{"compound": "Mg4STe3", "space_group": "Cm", "system": "-1% biaxial strain in the (001) plane", "method": "PET-OMAD-S (machine-learned potential)", "energy relative to the unstrained cell [meV/atom]": 0.845, "mean in-plane stress, positive in tension [GPa]": -0.450}
{"compound": "Sr2HfS4", "space_group": "Pbam", "system": "+1% uniaxial strain along [010], other dimensions held", "method": "r²SCAN", "energy relative to the unstrained cell [meV/atom]": 0.575, "uniaxial stress, positive in tension [GPa]": 0.728}
{"compound": "NbTl2FrS4", "space_group": "I-42m, tetragonal", "system": "+1.6% strain along the [110] axis, no transverse cell relaxation", "method": "PBEsol", "energy relative to the unstrained cell [meV/atom]": 0.824, "uniaxial stress, positive in tension [GPa]": 0.540}
{"compound": "AlGa2N3", "space_group": "I-4m2, tetragonal", "system": "-0.75% (110) biaxial strain", "method": "MS2", "energy relative to the unstrained cell [meV/atom]": 1.235, "mean in-plane stress, positive in tension [GPa]": -2.045}
{"compound": "Sr2SnO4", "space_group": "Cmce", "system": "-1% biaxial strain in the (100) plane", "method": "PBEsol", "energy relative to the unstrained cell [meV/atom]": 2.248, "mean in-plane stress, positive in tension [GPa]": -2.476}
{"compound": "CaK2H3F", "space_group": "Immm, orthorhombic", "system": "-1% (001) biaxial strain", "method": "LDA", "energy relative to the unstrained cell [meV/atom]": 0.893, "mean in-plane stress, positive in tension [GPa]": -0.844}
{"compound": "ordered ZnS0.5Te0.5", "space_group": "P3m1, trigonal", "system": "+3% strain along the [0001] axis, no transverse cell relaxation", "method": "Stillinger-Weber (force field)", "energy relative to the unstrained cell [meV/atom]": 8.169, "uniaxial stress, positive in tension [GPa]": 3.546}
{"compound": "ordered Sc0.5Al0.5N", "space_group": "P4/mmm, tetragonal", "system": "+1.6% (001) biaxial strain", "method": "PBEsol", "energy relative to the unstrained cell [meV/atom]": 6.692, "mean in-plane stress, positive in tension [GPa]": 6.694}
{"compound": "Bi2ScNaO6", "space_group": "R3, rhombohedral", "system": "-3% (0001) biaxial strain", "method": "MACE-MPA-0 (machine-learned potential)", "energy relative to the unstrained cell [meV/atom]": 17.01, "mean in-plane stress, positive in tension [GPa]": -6.354}
{"compound": "ReCaF6", "space_group": "R-3, rhombohedral", "system": "+1% (11-20) biaxial strain", "method": "PET-OMat-S (machine-learned potential)", "energy relative to the unstrained cell [meV/atom]": 0.129, "mean in-plane stress, positive in tension [GPa]": 0.000}
{"compound": "HfS2 (hafnium disulphide)", "space_group": "R-3m, rhombohedral", "system": "+1% [0001] uniaxial strain", "method": "rev-vdW-DF2", "energy relative to the unstrained cell [meV/atom]": 0.124, "uniaxial stress, positive in tension [GPa]": 0.310}
{"compound": "chalcopyrite ZGP", "system": "-0.5% (001) biaxial strain", "method": "AM05", "energy relative to the unstrained cell [meV/atom]": 0.463, "mean in-plane stress, positive in tension [GPa]": -0.673}
{"compound": "Fe3Al", "space_group": "Fm-3m", "system": "+2% biaxial strain in the (001) plane, other dimensions held", "method": "SevenNet-0 (machine-learned potential)", "energy relative to the unstrained cell [meV/atom]": 8.438, "mean in-plane stress, positive in tension [GPa]": 5.460}
{"compound": "ordered BeSe0.5Te0.5", "space_group": "I-42d, tetragonal", "system": "+2.25% (100) biaxial strain", "method": "MACE-MPA-0+D3(BJ) (machine-learned potential)", "energy relative to the unstrained cell [meV/atom]": 6.955, "mean in-plane stress, positive in tension [GPa]": 2.467}
{"compound": "cotunnite hafnia", "system": "under biaxial strain of +2.4% in the (001) plane, other dimensions fixed", "method": "r2SCAN+SOC", "energy relative to the unstrained cell [meV/atom]": 19.58, "mean in-plane stress, positive in tension [GPa]": 12.40}
{"compound": "Ga3ZrHf2", "space_group": "Cmmm, orthorhombic", "system": "under biaxial strain of +2.25% in the (001) plane, other dimensions fixed", "method": "MACE-MPA-0 (machine-learned potential)", "energy relative to the unstrained cell [meV/atom]": 12.30, "mean in-plane stress, positive in tension [GPa]": 4.465}
{"compound": "Ge5SSe2Te2", "space_group": "R3m", "system": "+2% biaxial strain in the (0001) plane", "method": "PET-OMat-S (machine-learned potential)", "energy relative to the unstrained cell [meV/atom]": 4.144, "mean in-plane stress, positive in tension [GPa]": 1.338}
{"compound": "AlGa2NP2", "space_group": "Imm2, orthorhombic", "system": "-2% (001) biaxial strain", "method": "PBEsol", "energy relative to the unstrained cell [meV/atom]": 7.404, "mean in-plane stress, positive in tension [GPa]": -3.486}
{"compound": "hexagonal delafossite CuYO2", "system": "-0.5% (0001) biaxial strain", "method": "TM", "energy relative to the unstrained cell [meV/atom]": 0.632, "mean in-plane stress, positive in tension [GPa]": -0.955}
{"compound": "Zn2SrF6", "space_group": "C2/m, monoclinic", "system": "+1.2% (001) biaxial strain", "method": "vdW-DF-cx", "energy relative to the unstrained cell [meV/atom]": 1.159, "mean in-plane stress, positive in tension [GPa]": 0.993}
{"compound": "AlIn3As2Sb2", "space_group": "Pmm2, orthorhombic", "system": "+1% [010] uniaxial strain", "method": "PET-OMAD-S (machine-learned potential)", "energy relative to the unstrained cell [meV/atom]": 0.556, "uniaxial stress, positive in tension [GPa]": 0.587}
{"compound": "orthorhombic ZnGeN2", "space_group": "Pna21", "system": "+2.25% biaxial strain in the (001) plane, other dimensions held", "method": "PBEsol", "energy relative to the unstrained cell [meV/atom]": 14.95, "mean in-plane stress, positive in tension [GPa]": 8.936}
{"compound": "MoW3S2Se6", "space_group": "P3m1, trigonal", "system": "+1.5% (0001) biaxial strain", "method": "GFN1-xTB (tight binding)", "remark": "doubtful: it relaxed to a cell whose proportions differ from the given one's by over 8%", "energy relative to the unstrained cell [meV/atom]": 5.021, "mean in-plane stress, positive in tension [GPa]": 2.829}
{"compound": "ordered Mg0.5Zn0.5S", "space_group": "P-4m2, tetragonal", "system": "+2% (001) biaxial strain", "method": "PET-OMat-S (machine-learned potential)", "energy relative to the unstrained cell [meV/atom]": 3.745, "mean in-plane stress, positive in tension [GPa]": 1.368}
{"compound": "wurtzite GaN", "space_group": "P63mc", "system": "-1.2% uniaxial strain along [1-100]", "method": "PBEsol", "energy relative to the unstrained cell [meV/atom]": 1.504, "uniaxial stress, positive in tension [GPa]": -3.485}
{"compound": "AlGa2PAs2", "space_group": "I-4m2, tetragonal", "system": "-0.8% (001) biaxial strain", "method": "BEEF-vdW", "energy relative to the unstrained cell [meV/atom]": 1.141, "mean in-plane stress, positive in tension [GPa]": -0.934}
{"compound": "rutile stannic oxide", "system": "[100]–[001] shear strain: +4.5%", "method": "rigid-ion Morse (force field)", "energy relative to the unstrained cell [meV/atom]": 9.476, "shear stress [GPa]": 5.628}
{"compound": "ordered Cd0.25Hg0.75O", "space_group": "Pm, monoclinic", "system": "under biaxial strain of +2% in the (010) plane, other dimensions fixed", "method": "rVV10", "energy relative to the unstrained cell [meV/atom]": 6.600, "mean in-plane stress, positive in tension [GPa]": 3.030}
{"compound": "ordered SnS0.4Te0.6", "space_group": "Cm, monoclinic", "system": "-2% (001) biaxial strain", "method": "PBEsol", "energy relative to the unstrained cell [meV/atom]": 5.246, "mean in-plane stress, positive in tension [GPa]": -1.532}
{"compound": "B4 magnesium selenide", "system": "+1% (0001) biaxial strain", "method": "PBEsol+D3(BJ)", "energy relative to the unstrained cell [meV/atom]": 1.061, "mean in-plane stress, positive in tension [GPa]": 0.687}
{"compound": "Ga2InP2Sb", "space_group": "Imm2, orthorhombic", "system": "-2.25% [010] uniaxial strain", "method": "PBEsol", "energy relative to the unstrained cell [meV/atom]": 3.944, "uniaxial stress, positive in tension [GPa]": -2.329}
{"compound": "Ga2Na2O2SSe", "space_group": "Pm, monoclinic", "system": "under biaxial strain of +2% in the (001) plane, other dimensions fixed", "method": "PBEsol", "energy relative to the unstrained cell [meV/atom]": 5.127, "mean in-plane stress, positive in tension [GPa]": 2.070}